DFT results

We ran DFT-PBEsol on a neutral native N interstitial in trigonal CoC6N6H3 (cobalticyanic acid) in P-31m (32-atom cell, μ_i = μ_i(pure element)) and found that its formation enthalpy is 5.7 eV.

We ran DFT (LDA) on a neutral Mg-on-Ga antisite defect in triclinic MgAu8Ga2 in P-1 (33-atom cell, μ_i = μ_i(pure element)) (remark: doubtful: it includes the strain energy of another functional's geometry) and found that its formation enthalpy is -1.1 eV.

When a neutral Nb vacancy in cubic NbCoNiAl in F-43m (32-atom cell, μ_i = μ_i(pure element)) is calculated with TM (remark: doubtful: it includes the strain energy of another functional's geometry), the formation enthalpy is 1.7 eV.

We ran DFT-PBEsol on a neutral Sr vacancy in SrLa2Ag in P4mm (32-atom cell, from the pure elements) and found that its formation enthalpy is 1.2 eV.

When a neutral Ga-on-Zn antisite defect (site 3 of 3) in tetragonal La2Zn4GaAl3 in P-4m2 (30-atom cell, μ_i = μ_i(pure element)) is calculated with DFT-PBEsol, the formation enthalpy is -0.3 eV.

When a neutral Se vacancy in rhombohedral Rb2FeSe2O6 in R-3m (44-atom cell, μ_i = μ_i(pure element)) is calculated with r²SCAN+rVV10 (remark: doubtful: it includes the strain energy of another functional's geometry), the formation enthalpy is 2.0 eV.

When a neutral Co-on-N antisite defect in cubic K2NaCoN6O12 in Fm-3 (44-atom cell, μ_i = μ_i(pure element)) is calculated with DFT-PBEsol, the formation enthalpy is 1.6 eV.

We ran DFT-r2SCAN on a neutral Rh vacancy in tetragonal Mg2Rh in I4/mmm (in the magnesium-rich limit, using a cell of 27 atoms) and found that its formation enthalpy is 0.5 eV.

When a neutral Pd-on-Zr antisite (5-fold site) in HfZr2Pd4As4 in P1 (33-atom cell, from the pure elements) is calculated with DFT-PBEsol, the formation enthalpy is 2.8 eV.

When a neutral Si vacancy (site 3 of 4) in monoclinic Sn4Si4CGe7 in Pm (32-atom cell, μ_i = μ_i(pure element)) is calculated with DFT-PBEsol, the formation enthalpy is 1.0 eV.

When a neutral Ag-on-Na antisite in NaAgC2 in P4/mmm (32-atom cell, from the pure elements) is calculated with DFT (LDA) (remark: doubtful: it includes the strain energy of another functional's geometry), the formation enthalpy is 2.6 eV.

When a neutral Sb vacancy (9-fold site) in trigonal CaCu6Sb4 in P3 (33-atom cell, μ_i = μ_i(pure element)) is calculated with PET-OMat-S (machine-learned potential), the formation enthalpy is 1.2 eV.

We ran DFT-HSE06 on a neutral Y vacancy in Mg3Y3PdCuAl in P3 (27-atom cell, from the pure elements) (remark: doubtful: it includes the strain energy of another functional's geometry) and found that its formation enthalpy is 2.8 eV.

We ran DFT-r2SCAN on a neutral Mo vacancy (next to 6 S) in trigonal Mo2V2S5Te3 in P3m1 (36-atom cell, μ_i = μ_i(pure element)) (remark: doubtful: it includes the strain energy of another functional's geometry) and found that its formation enthalpy is 5.5 eV.

When a neutral Se vacancy (site 1 of 2) in monoclinic Hg3Zn3Se2Te4 in Cm (36-atom cell, μ_i = μ_i(pure element)) is calculated with DFT-r2SCAN, the formation enthalpy is 1.7 eV.

When a neutral In vacancy (site 3 of 5) in tetragonal Sr2In7Ge in P-4m2 (30-atom cell, μ_i = μ_i(pure element)) is calculated with DFT-PBEsol, the formation enthalpy is -0.1 eV.